Computed values

Ba$_{5}$Pd$_{2}$Au$_{5}$ [C2/m, No. 12] | r2SCAN meta-GGA | free-carrier plasma frequency 2.51 eV | rms electron group velocity at E$_{F}$ 3.74 ×10⁵ m/s | λ × ρ$_{0}$ 33.1 ×10⁻¹⁶ Ω m² | ħω_p,min 2.28 eV | largest principal plasma frequency 2.74 eV | resistivity–mean free path product along the best axis 29.1 ×10⁻¹⁶ Ω m²